amorphous Al2O3 with 7.2 OH per nm², tricarbonyl(cycloheptatriene)molybdenum adsorbed on a full inhibitor layer of acetic acid (bound by AcOH + OH* → C2H3O2* + H2O; 5.4 per nm²), 1.11 nm² cell, gas at 10 Pa | transition-state theory on rev-vdW-DF2//r²SCAN+rVV10 (remark: not checked against measurements; one patch of a glass that a learned potential made; the reference layer relaxed to a lower form; the slab has a lower form; with estimated vibrations) | log10 θeq of the intact molecule at 250 °C, neglecting reactions: -9.2
Mo (110), bare, TaCl5 adsorbed on a full inhibitor layer of (dimethylamino)trimethylsilane (bound by SiMe3(NMe2) → SiC5H14N* + ½ H2; 2.0 per nm²), 1.54 nm² cell, gas at 10 Pa | transition-state theory on optB88-vdW//r²SCAN+rVV10 (remark: not checked against measurements; with estimated vibrations) | log10 θeq of the intact molecule at 400 °C, neglecting reactions: -7.2
a-SiO2 with a surface OH coverage of 4.1 per nm², tetrakis(dimethylamido)hafnium adsorbed on a full inhibitor layer of (3-aminopropyl)triethoxysilane (bound by APTES + H* → SiC7H18NO2* + C2H6O; 1.4 per nm²), 1.45 nm² cell, gas at 10 Pa | transition-state theory on HSE06-D3(BJ)//r²SCAN+rVV10 (remark: not checked against measurements; one patch of a glass that a learned potential made; the slab has a lower form; with estimated vibrations) | log10 θeq of the intact molecule at 250 °C, neglecting reactions: -9.1
hydroxylated (-111) surface of monoclinic HfO2 with terminal and bridging OH coverages of 2.3 and 2.3 nm⁻², respectively, aniline adsorbed, 1.31 nm² cell, gas at 10 Pa | transition-state theory on optB88-vdW//r²SCAN+rVV10 (remark: not checked against measurements) | log10 θeq of the intact molecule at 250 °C, neglecting reactions: 0.0
a-Ta2O5 with a surface OH coverage of 4.7 per nm², bis(ethylcyclopentadienyl)ruthenium adsorbed on a full inhibitor layer of aniline (bound by aniline + OH* → C6H6N* + H2O; 3.9 per nm²), less one molecule per cell,, 1.27 nm² cell, gas at 10 Pa | transition-state theory on r²SCAN+rVV10 (remark: not checked against measurements; crowded by its periodic images; one patch of a glass that a learned potential made; the slab has a lower form; with estimated vibrations) | log10 θeq of the intact molecule at 250 °C, neglecting reactions: -8.0
bare TiN(100), (2,4-dimethylpentadienyl)(ethylcyclopentadienyl)ruthenium adsorbed on a full inhibitor layer of butanal (bound by butanal → C4H7O* + ½ H2; 5.6 per nm²), less one molecule per cell,, 1.78 nm² cell, gas at 10 Pa | transition-state theory on optB88-vdW//r²SCAN+rVV10 (remark: not checked against measurements; with estimated vibrations) | log10 θeq of the intact molecule at 250 °C, neglecting reactions: -6.8
Cu (111), bare, trichloro(propyl)silane adsorbed, 0.88 nm² cell, gas at 10 Pa | transition-state theory on optB88-vdW//r²SCAN+rVV10 (remark: not checked against measurements) | log10 θeq of the intact molecule at 250 °C, neglecting reactions: -6.5
amorphous Si3N4 with 4.3 NH2 and 4.3 NH per nm², bis(ethylbenzene)molybdenum adsorbed on a full inhibitor layer of acetylacetone (enol) (bound by Hacac + NH2* → C5H7O2* + NH3; 3.4 per nm²), 1.16 nm² cell, gas at 10 Pa | transition-state theory on r²SCAN+rVV10 (remark: not checked against measurements; one patch of a glass that a learned potential made; the slab has a lower form; with estimated vibrations) | log10 θeq of the intact molecule at 250 °C, neglecting reactions: -7.2
Ru (0001), bare, HfCl4 adsorbed on a full inhibitor layer of butylphosphonic acid (bound by BuPO3H2 → PC4H10O3* + ½ H2; 5.7 per nm²), less one molecule per cell,, 1.57 nm² cell, gas at 10 Pa | transition-state theory on rev-vdW-DF2//r²SCAN+rVV10 (remark: not checked against measurements; the reference layer relaxed to a lower form; with estimated vibrations) | log10 θeq of the intact molecule at 250 °C, neglecting reactions: -10.4
bare W(110), dicarbonyl(methylcyclopentadienyl)(nitrosyl)molybdenum adsorbed on a full inhibitor layer of acetylacetone (enol) (bound by Hacac → C5H7O2* + ½ H2; 2.7 per nm²), less one molecule per cell,, 1.48 nm² cell, gas at 10 Pa | transition-state theory on rev-vdW-DF2//r²SCAN+rVV10 (remark: not checked against measurements; the adsorbed molecule has taken so much charge that it has all but reacted; with estimated vibrations) | log10 θeq of the intact molecule at 250 °C, neglecting reactions: 0.0
model of the native oxide film on cobalt, wurtzite CoO(0001) with bridging OH at a surface density of 5.7 nm⁻², MoCl5 adsorbed on a full inhibitor layer of aniline (bound by aniline + OH* → C6H6N* + H2O; 3.6 per nm²), 1.40 nm² cell, gas at 10 Pa | transition-state theory on r²SCAN+rVV10 (remark: not checked against measurements; it binds more strongly between the inhibitors; the adsorbed precursor is ionized, so this holds only at about one per cell; with estimated vibrations) | log10 θeq of the intact molecule at 400 °C, neglecting reactions: -0.1
Co (0001), bare, 3-hexyne adsorbed, 0.84 nm² cell, gas at 10 Pa | transition-state theory on r²SCAN+rVV10 | log10 θeq of the intact molecule at 250 °C, neglecting reactions: 0.0
amorphous TiO2 with an OH density of 4.1 per nm², holding the product of O-H* + MoOF4 → O-MoOF3* + HF, H2 adsorbed, 1.46 nm² cell, gas at 10 Pa | transition-state theory on optB88-vdW//r²SCAN+rVV10 (remark: not checked against measurements; one patch of a glass that a learned potential made; the reference surface relaxed to a lower form) | log10 θeq of the intact molecule at 250 °C, neglecting reactions: -8.3